According to rev-vdW-DF2, the surface reaction Rh(CH2CHCH2)3(ads) → Rh(CH2CHCH2)2(ads) + CH2CHCH2(ads) on NH-covered Rh(211) (7.9 NH per nm²) (surface cell area 1.78 nm²) has a Rh-C separation at the saddle point for the dissociating bond of 2.23 angstrom, an imaginary frequency of the transition state (magnitude, rigid slab) of 159 cm⁻¹, a Q_ads^TS (Bader, net) of -0.43 e and a ZPE difference between transition state and initial state of -0.03 eV.